DFT results

Q: What does r2SCAN with HSE06 band edges give for hydrogen in an interstitial position (H_i) in ScBaRbSi3O9 (space group No. 14)?
A: The transition level above valence band (+1/-1) is 4.24 eV and the transition level below conduction band (+1/-1) is 2.27 eV.

Task: estimate the HSE06 result for a defect pair of a fluorine-on-oxygen substitution and an oxygen vacancy defect (FO–VO) in cubic scandium sesquioxide (space group No. 206).
Answer: transition level above valence band (0/-1) 5.44 eV, transition level below conduction band (0/-1) 0.26 eV, transition level above valence band (-1/-3) 5.66 eV and transition level below conduction band (-1/-3) 0.03 eV

Task: estimate the HSE06 result for an arsenic vacancy defect (VAs) in cadmium diarsenide (space group No. 98).
Answer: transition level above valence band (+1/0) 0.93 eV and transition level below conduction band (+1/0) 0.00 eV

Task: estimate the HSE06 result for a niobium-on-hafnium substitution (NbHf) in SnHfSi2O7 (space group No. 5) (remark: further charges may be stable).
Answer: transition level above valence band (+1/0) 1.86 eV, transition level below conduction band (+1/0) 2.30 eV, transition level above valence band (0/-1) 2.71 eV, transition level below conduction band (0/-1) 1.46 eV, transition level above valence band (-1/-3) 3.45 eV and transition level below conduction band (-1/-3) 0.71 eV

Task: estimate the r2SCAN with HSE06 band edges result for a sulfur antisite on the fluorine site (SF) in CuCaSF (space group No. 129) (remark: further charges may be stable).
Answer: transition level above valence band (0/-1) 0.14 eV and transition level below conduction band (0/-1) 2.75 eV

Task: estimate the DD-RSH-CAM result for a fluorine vacancy defect (VF) in caesium hexafluorobismuthate (space group No. 148).
Answer: transition level above valence band (+1/0) 5.35 eV, transition level below conduction band (+1/0) 3.72 eV, transition level above valence band (0/-1) 6.77 eV and transition level below conduction band (0/-1) 2.30 eV

Q: What does r2SCAN with HSE06 band edges give for a germanium antisite on the tellurium site (GeTe) in SrGeTeO6 (space group No. 149) (remark: further charges may be stable)?
A: The transition level above valence band (-1/-2) is 2.94 eV and the transition level below conduction band (-1/-2) is 2.19 eV.

Task: estimate the r2SCAN with HSE06 band edges result for a potassium-on-barium substitution (KBa) in BaAl2O7B2 (space group No. 155) (remark: further charges may be stable).
Answer: transition level above valence band (0/-1) 1.52 eV and transition level below conduction band (0/-1) 4.86 eV